Relaxed structures from a DFT study of As on B's site next to As on B's site in BAs (F-43m)

They can include metastable forms, forms that only their symmetry keeps from distorting, and reference structures, such as a clean host or a free molecule. Many lattices were held, and may come from another functional. Learned potentials proposed many of the starting structures, and made any amorphous part.

A supercell with the defect (110 As and 106 B atoms), relaxed in r2SCAN:
216
Lattice="0 14.3535 0 -14.3535 0 0 0 0 14.3535" pbc="T T T"
B -9.562 9.569 0
B -2.416 11.984 -0.001
As -0.031 9.27 0.294
As -12.942 5.761 1.02
As -13.156 1.196 1.195
As -8.366 1.186 1.197
As -3.592 1.195 1.195
As -10.718 3.543 1.192
As -6.017 3.552 1.195
As -1.198 3.581 1.193
As -3.692 5.895 1.171
As -8.368 5.973 1.195
As -10.761 8.371 1.197
As -5.993 8.371 1.197
As -8.367 10.771 1.198
As -3.658 10.827 1.192
As -10.733 13.188 1.2
As -6.003 13.179 1.197
As -1.196 13.163 1.193
As -13 10.923 1.336
As -2.014 8.103 1.465
As -14.189 7.415 2.156
B -11.956 0.011 2.396
B -7.176 0.014 2.394
B -2.394 0.001 2.392
B -9.544 2.366 2.394
B -4.796 2.383 2.39
B 0.001 2.391 2.39
B -11.893 4.714 2.4
B -7.187 4.772 2.395
B -2.418 4.766 2.374
B -9.562 7.175 2.394
B -4.819 7.167 2.401
B -7.179 9.573 2.397
B -14.347 12.009 2.424
B -9.532 11.993 2.397
B -4.828 12 2.391
B -11.848 9.639 2.451
B -2.603 9.686 2.482
As -10.761 1.2 3.594
As -5.98 1.195 3.591
As -1.198 1.199 3.59
As -13.158 3.582 3.587
As -8.373 3.579 3.594
As -3.601 3.578 3.581
As -1.26 5.94 3.629
As -10.749 5.974 3.595
As -6.004 5.972 3.596
As -8.369 8.374 3.595
As -10.685 10.815 3.63
As -5.997 10.778 3.601
As -1.206 10.773 3.584
As -13.154 13.188 3.617
As -8.359 13.18 3.597
As -3.595 13.16 3.587
As -3.692 8.398 3.675
As -12.938 8.549 3.808
B -9.567 0.008 4.79
B -4.783 0.003 4.786
B -0.003 0.018 4.801
B -11.962 2.394 4.787
B -7.173 2.392 4.787
B -2.395 2.395 4.782
B -9.562 4.779 4.791
B -4.787 4.786 4.781
B -0.002 4.778 4.79
B -7.187 7.175 4.797
B -2.419 7.195 4.803
B -9.536 9.577 4.813
B 0.001 9.611 4.834
B -11.95 11.981 4.799
B -7.18 11.974 4.794
B -2.395 11.965 4.79
B -11.893 7.167 4.856
B -4.857 9.586 4.852
As -13.16 1.203 5.989
As -8.37 1.2 5.984
As -3.589 1.198 5.981
As -10.767 3.589 5.981
As -5.978 3.588 5.981
As -1.195 3.583 5.986
As -13.159 5.981 5.987
As -8.372 5.977 5.99
As -3.6 5.985 5.989
As -10.717 8.376 6.027
As -6.018 8.375 6.018
As -1.197 8.374 5.989
As -13.155 10.803 6.013
As -8.362 10.775 6.002
As -3.6 10.769 5.99
As -10.761 13.171 5.992
As -5.977 13.163 5.985
As -1.2 13.165 5.987
B -11.961 0.008 7.181
B -7.175 0.004 7.179
B -2.395 0.005 7.178
B -9.568 2.393 7.176
B -4.784 2.393 7.176
B -0.003 2.39 7.18
B -11.961 4.784 7.177
B -7.172 4.782 7.177
B -2.394 4.786 7.174
B -9.543 7.174 7.205
B -4.796 7.178 7.185
B 0.001 7.179 7.179
B -11.955 9.576 7.187
B -7.189 9.573 7.202
B -2.394 9.574 7.179
B -9.569 11.969 7.184
B -4.784 11.968 7.183
B -0.002 11.985 7.196
As -10.763 1.196 8.372
As -5.98 1.197 8.373
As -1.198 1.197 8.371
As -13.159 3.58 8.366
As -8.37 3.587 8.369
As -3.589 3.588 8.37
As -10.762 5.977 8.372
As -5.98 5.979 8.373
As -1.197 5.979 8.37
As -13.156 8.374 8.373
As -8.365 8.371 8.384
As -3.591 8.373 8.373
As -10.761 10.771 8.38
As -5.983 10.768 8.374
As -1.197 10.77 8.375
As -13.158 13.169 8.381
As -8.37 13.161 8.376
As -3.589 13.162 8.374
B -9.569 0 9.569
B -4.784 0 9.568
B -0.001 0.008 9.563
B -11.961 2.387 9.562
B -7.176 2.391 9.566
B -2.395 2.39 9.563
B -9.566 4.781 9.561
B -4.784 4.782 9.564
B -0.002 4.767 9.552
B -11.957 7.174 9.562
B -7.175 7.175 9.557
B -2.393 7.176 9.568
B -9.554 9.573 9.558
B -4.795 9.569 9.56
B 0.001 9.57 9.567
B -11.962 11.965 9.571
B -7.175 11.964 9.57
B -2.394 11.964 9.567
As -13.153 5.949 10.736
As -8.357 5.972 10.743
As -10.733 8.37 10.737
As -6.002 8.371 10.745
As -3.604 10.766 10.749
As -13.158 1.189 10.756
As -8.371 1.193 10.763
As -3.59 1.195 10.759
As -10.757 3.574 10.75
As -5.977 3.583 10.759
As -1.202 3.581 10.758
As -3.595 5.979 10.76
As -1.195 8.373 10.761
As -13.157 10.764 10.761
As -8.373 10.769 10.762
As -10.766 13.157 10.766
As -5.98 13.158 10.764
As -1.195 13.167 10.755
B -0.002 2.375 11.939
B -11.946 4.768 11.941
B -7.18 4.774 11.948
B -14.346 7.141 11.914
B -9.531 7.173 11.93
B -4.829 7.173 11.923
B -11.914 9.573 11.916
B -2.417 9.568 11.936
B -0.001 11.973 11.948
B -2.394 0.002 11.957
B -9.567 2.385 11.956
B -4.785 2.385 11.953
B -2.396 4.778 11.957
B -7.181 9.573 11.954
B -9.566 11.965 11.958
B -4.788 11.962 11.96
B -11.961 14.352 11.958
B -7.175 14.352 11.957
As -12.998 8.228 12.996
As -13.153 3.558 13.119
As -8.358 3.567 13.149
As -10.682 5.937 13.107
As -6.001 5.966 13.145
As -3.658 8.373 13.094
As -1.265 10.821 13.098
As -10.762 1.191 13.153
As -5.984 1.192 13.154
As -1.197 1.194 13.152
As -3.6 3.576 13.152
As -1.206 5.985 13.151
As -8.367 8.37 13.152
As -10.753 10.767 13.155
As -5.994 10.771 13.151
As -13.158 13.16 13.159
As -8.372 13.161 13.155
As -3.602 13.171 13.155
B -2.602 7.086 14.237
B -9.555 0.013 14.35
B -11.956 2.384 14.348
B -2.395 2.39 14.348
B -4.856 4.717 14.335
B 0.001 4.735 14.309
B -9.534 4.756 14.345
B -11.848 7.115 14.283
B -7.18 7.172 14.35
B -4.807 9.574 14.346
B -11.914 12.008 14.349
B -4.794 0.008 14.351
B 0 0.003 14.352
B -7.187 2.367 14.35
B -7.182 11.969 14.35
